Simulation summary

HSE06+D3 run on Li2HfCl6 (R-3, rhombohedral), -1% uniaxial strain along [11-20] finished: mean transverse strain = 0.128 %
PBEsol run on LaCdZnAl2 (I-4m2, tetragonal) finished: volume = 21.0 Å³ per atom